Calculated properties

Crystal & Symmetry & Case & Functional & Remark & Result & measured \\
\hline
distrontium silicate (Sr$_2$SiO$_4$) & Fddd, No. 70 & - & AK13 & - & calculated band gap 6.95 eV & - \\
Ti$_2$IrAg & P4/mmm, No. 123 & - & DFT (PBEsol) & without LO-TO splitting & highest zone-center phonon 284 cm-1 & - \\
BeCd3SeTe3 & Cm & - & DFT (r2SCAN) & without LO-TO splitting & highest zone-center phonon 418 cm-1 & - \\
MoIr$_7$ & Fm$\bar{3}$m, No. 225 & - & BEEF-vdW & - & calculated band gap 0.00 eV & - \\
CoRh$_3$Sn$_8$ & P422, No. 89 & - & BEEF-vdW & - & density of states within about 0.4 eV of the Fermi level 0.495 states/eV per atom & - \\
CaIrSi$_3$ & I4mm, No. 107 & - & DFT (PBEsol) & - & formation energy -0.68 eV/atom & - \\
SiSbH & R3m, No. 160 & - & r2SCAN+D3(BJ) & doubtful: two programs disagree under rev-vdW-DF2 & hole mass (harmonic mean over directions) 0.255 m_e & - \\
yttrium indate (YInO$_3$) & Pnma, No. 62 & under 3 GPa pressure & DFT (PBEsol) & - & mean electronic relative permittivity 4.641; long-wavelength refractive index (mean over directions) 2.154 & - \\
NbRuIrCo & Pmmm, No. 47 & under 3 GPa pressure & DFT (r2SCAN) & - & longest distance from Ru to its first shell of neighbours 2.694 Å; change in volume -0.998 % & - \\
Cu$_2$CdSiSe$_4$ & Pmn2$_1$, No. 31 & +1% uniaxial deformation along [100] & PET-OMat-S (machine-learned potential) & - & lowest optical phonon at the zone centre (negative if imaginary) 30.61 cm⁻¹ & - \\
zinc molybdenum oxide (ZnMoO$_4$) & I4$_1$/a, No. 88 & - & G0W0+BSE & - & binding energy of the lowest direct exciton 0.581 eV; refractive index at 589 nm with excitons 2.280 & - \\
Al$_8$In & I4/mmm, No. 139 & - & mBEEF & - & volume 17.1 Å³/atom & - \\
Hf$_2$TaCN & R3m, No. 160 & - & hybrid DFT (HSE06) & - & calculated band gap 0.00 eV & - \\
bismuth tungsten oxide (Bi$_2$WO$_6$) & Aea2, No. 41 & -2.25% [010] uniaxial strain, lateral dimensions fixed & evGW0@r2SCAN & - & calculated band gap 3.61 eV & - \\
HfTa$_2$Cu & P4/mmm, No. 123 & - & r2SCAN+SOC & - & volume 17.4 Å³/atom & - \\
Na3As-type trisodium antimonide & - & under 4 GPa pressure & GW (G0W0 from HSE06) & - & calculated band gap 1.92 eV & Na3Sb (hexagonal, P63/mmc): band gap = 1.1 eV (n-type photocathode) \\
Zn$_3$SSe$_2$ & I$\bar{4}$m2, No. 119 & - & DFT (r2SCAN) & - & volume 21.6 Å³/atom & - \\
MgCaS$_2$ & R$\bar{3}$m, No. 166 & - & PET-OMat-S (machine-learned potential) & - & volume 20.5 Å³/atom & - \\
magnesium tin nitride (MgSnN$_2$) & I$\bar{4}$2d, No. 122 & - & DFT (r2SCAN) & - & bulk modulus 135 GPa & - \\
Rb$_3$ClBr$_2$ & Immm, No. 71 & - & vdW-DF2 & - & volume 40.9 Å³/atom & - \\
TiTa2Nb3 & P4/mmm & +3% uniaxial strain along [110], other dimensions held & OFR2 & - & density of states within about 0.2 eV of the Fermi level 1.707 states/eV per atom; energy relative to the unstrained cell 9.694 meV/atom; uniaxial stress, positive in tension 5.997 GPa & - \\
CaPtLi$_2$ & P4/mmm, No. 123 & - & MACE-MPA-0 (machine-learned potential) & - & volume 19.6 Å³/atom & - \\
SrIrNiZn & R3m, No. 160 & - & DFT (PBEsol) & - & calculated band gap 0.00 eV & - \\
Y$_6$P$_3$TeS$_2$ & C2/m, No. 12 & [100], [010] shear strain component = +2.25% & PET-OMAD-S (machine-learned potential) & - & lowest optical phonon at the zone centre (negative if imaginary) 98.90 cm⁻¹ & - \\
L12 TiRh$_3$ & - & +3% [111] uniaxial strain, lateral dimensions fixed & MS2 & - & calculated band gap 0.00 eV & unstrained TiRh3 (Pm-3m): band gap = 0 eV (a metal, no gap) \\
Ca2HgO3 & R-3m & - & DFT (r2SCAN) & - & volume 16.0 Å³/atom & - \\
Sn$_3$InO & Pm$\bar{3}$m, No. 221 & under biaxial strain of +1% in the (001) plane & DFT (r2SCAN) & - & volume 23.3 Å³/atom & - \\
Au5Sn & C2 & - & DFT (PBEsol) & - & density of states within about 0.2 eV of the Fermi level 0.279 states/eV per atom; Drude plasma energy (mean over directions) 6.443 eV; resistivity times mean free path, ρλ (mean over directions) 11.80 10⁻¹⁶ Ω m² & - \\
Mg4CdS5 & I-4m2 & - & hybrid DFT (HSE06) & - & calculated smallest direct gap 3.767 eV & - \\
Y$_5$Zn & P4/mmm, No. 123 & - & DFT (r2SCAN) & - & resistivity at 300 K 100.8 μΩ cm & - \\
ordered Mg$_{0.5}$Zn$_{0.5}$Se & Pmma, No. 51 & - & DFT (PBEsol) & - & lowest optical phonon at the zone centre (negative if imaginary) 31.13 cm⁻¹; mean electronic relative permittivity 7.104; mean lattice thermal conductivity at 300 K 3.323 W/(m K); mean lattice thermal conductivity at 300 K with a single isotope of each element 3.396 W/(m K); long-wavelength refractive index (mean over directions) 2.665 & - \\
NbRhAl2 & P4/mmm & - & r2SCAN-L & - & formation energy -0.71 eV/atom & - \\